{"compound": "TlBi₂Cl₇", "space_group": "P1̄", "system": "neutral thallium vacancy, simulation box of 40 atoms", "method": "r²SCAN", "net magnetic moment of the simulation cell (spin only) [Bohr magnetons]": 1.002, "maximum local spin moment [Bohr magnetons]": 0.303}
{"compound": "Na5HCl2F2", "space_group": "C2/m", "method": "HSE", "computed VBM–CBM gap [eV]": 5.12}
{"compound": "zircon-type scandium arsenate", "system": "silicon at the arsenic position, 16.7% Si substitution", "method": "HSE", "computed largest eigenvalue gap in the neighborhood of the Fermi level [eV]": 4.777, "computed energy gap between occupied and unoccupied states [eV]": 0.973, "net magnetic moment of the simulation cell (spin only) [Bohr magnetons]": 1, "maximum local spin moment [Bohr magnetons]": 0.215}
{"compound": "Hf₂ZrTaSi₂", "space_group": "Fmm2", "system": "(110) surface plane, thickness t = 8.9 Å", "method": "r²SCAN+SOC", "D(E) averaged from about 0.2 eV below to about 0.2 eV above EF [states/eV per atom]": 0.799}
{"compound": "Pd₂PtNi₅", "space_group": "Cmmm", "method": "MACE-MPA-0 (machine-learned potential)", "E_form [eV atom⁻¹]": 0.01}
{"compound": "Lu₂CCl₂", "space_group": "C2/m", "method": "PBEsol+D3", "V/N [Å^3/atom]": 19.0}
{"compound": "CaBiO₂I", "space_group": "I4mm", "system": "(100) surface plane, thickness t = 6.0 Å", "method": "LDA", "computed min. direct gap [eV]": 0.260}
{"compound": "YAu₂Si₂", "space_group": "I4/mmm", "system": "indium at the silicon position, 1-in-10 replacement", "method": "r²SCAN+SOC", "D(E) averaged from about 0.4 eV below to about 0.4 eV above EF [states/eV per atom]": 0.254}
{"compound": "Hf3ZrNb2V2N8", "space_group": "P1", "method": "GGA-PBEsol", "E_form [eV atom⁻¹]": -1.53}
{"compound": "Cu₂ZnSnSSe₃", "space_group": "P1", "system": "bromine at the sulfur position, 1-in-4 replacement", "observed": "Cu2ZnSn(S0.25Se0.75)4 (alloy, kesterite, I-4): optical gap 1.1 eV (film, solar cell absorber, S/(S+Se) ratio by EDS, external quantum efficiency)", "method": "HSE", "remark": "doubtful", "computed largest eigenvalue gap in the neighborhood of the Fermi level [eV]": 0.541}
{"compound": "Al₃GaS₄I₄", "space_group": "Cm", "method": "LAK", "remark": "doubtful: it includes the strain energy of another functional's geometry", "E_form [eV atom⁻¹]": -1.06}
{"compound": "W2SeTe3", "system": "As substituting for Te (site 1 of 3) in a sheet, 1 in 18", "method": "LDA", "remark": "doubtful", "WF [eV]": 4.80}
{"compound": "Sb₄As₂Te₃Se", "space_group": "Cm", "method": "LDA", "remark": "doubtful: it includes the strain energy of another functional's geometry", "alloy formation enthalpy from the C2/m parent compounds Sb₂AsTe₂ and Sb₂AsSe₂ [meV per atom]": 7.939}
{"compound": "AgCu₂PS₄", "space_group": "Pmn2₁", "system": "zirconium at the silver position, 1-in-4 replacement", "method": "GGA-PBEsol", "remark": "doubtful: the moment doesn't fit the electron count, so bands are partly filled on this k-mesh", "net magnetic moment of the simulation cell (spin only) [Bohr magnetons]": 0.840, "maximum local spin moment [Bohr magnetons]": 0.152}
{"compound": "Ca₄Ir", "space_group": "Pm3̄m", "system": "cobalt at the iridium position, 1-in-8 replacement", "method": "vdW-DF2", "remark": "doubtful: it includes the strain energy of another functional's geometry", "substitution energy [eV]": 1.80}
{"compound": "Fe₃Pt", "space_group": "I4/mmm", "method": "MEAM (force field)", "bulk modulus B0 [GPa]": 202}
{"compound": "La₂Cd₂PSbO₂", "space_group": "P4mm", "system": "sulfur at the oxygen position, 1-in-8 replacement", "method": "HSE", "computed largest eigenvalue gap in the neighborhood of the Fermi level [eV]": 1.341, "computed energy gap between occupied and unoccupied states [eV]": 1.341}
{"compound": "Sc₈Ni₆InSn", "space_group": "P2/m", "method": "MACE-MPA-0 (machine-learned potential)", "V/N [Å^3/atom]": 17.6}
{"compound": "Cs₄SrCaMg₂Bi₄", "space_group": "I4̄2m", "method": "GGA-PBEsol", "average electron effective mass [m0]": 0.11}
{"compound": "Hf₆FeNi", "space_group": "I4/mmm", "system": "(100) surface plane, thickness t = 4.5 Å", "method": "HSE", "remark": "doubtful: it includes the strain energy of another functional's geometry", "specific surface energy [J/m2]": 1.69}
{"compound": "Pt₄Cu", "space_group": "R3̄m", "method": "r²SCAN", "computed VBM–CBM gap [eV]": 0.00}
{"compound": "Heusler MnPd₂In", "system": "(110) surface plane, thickness t = 6.7 Å", "method": "r²SCAN", "WF [eV]": 4.44}
{"compound": "NbRhP", "space_group": "Pnma", "system": "neutral niobium-on-rhodium antisite defect, simulation box of 24 atoms", "method": "HISS", "D(E) averaged from about 0.4 eV below to about 0.4 eV above EF [states/eV per atom]": 0.365}
{"compound": "YCo₂Si₂", "space_group": "I4/mmm", "system": "(100) surface plane, thickness t = 3.8 Å", "method": "GGA-PBEsol", "D(E) averaged from about 0.2 eV below to about 0.2 eV above EF [states/eV per atom]": 0.945}
{"compound": "CoNi", "space_group": "P6̄m2", "system": "(112̄0) surface plane, thickness t = 4.9 Å", "method": "BEEF-vdW", "net spin moment [μB per atom]": 1.26}
{"compound": "ordered In₀.₅Al₀.₅Sb", "space_group": "Pm", "method": "r²SCAN", "a-axis length [Å]": 7.788, "b [Å]": 4.495, "cell length c [Å]": 11.01}
{"compound": "PuZnGa", "space_group": "Imma", "method": "PET-OMat-S (machine-learned potential)", "E_form [eV atom⁻¹]": -0.38}
{"compound": "Al₈C₃N₄", "space_group": "R3̄m", "system": "arsenic at the aluminum position (next to 1 N), 1-in-24 replacement", "method": "GGA-PBEsol", "D(E) averaged from about 0.4 eV below to about 0.4 eV above EF [states/eV per atom]": 0.127}
{"compound": "La₂RhNiB₂N₂", "space_group": "P4̄m2", "system": "neutral nickel vacancy, simulation box of 32 atoms", "method": "r²SCAN", "mean outward NN displacement Δr around the defect [Å]": 0.109, "maximum host-atom displacement [Å]": 0.127}
{"compound": "La9Ru4In5", "space_group": "I4/mmm", "system": "neutral Ru interstitial, 36-atom cell", "method": "HSE", "D(E) averaged from about 0.4 eV below to about 0.4 eV above EF [states/eV per atom]": 0.515}
{"compound": "Mg₅CdS₆", "system": "(010) thin film, thickness ≈ 11 Å, indexed as {110} in the underlying cubic cell, Se substituted for the outermost S", "method": "LDA", "computed min. direct gap [eV]": 0.618}
{"compound": "Sc₂CrIr₅B₂", "space_group": "P4/mbm", "system": "molybdenum at the chromium position, 1-in-4 replacement", "method": "GGA-PBEsol", "substitution energy [eV]": 0.23}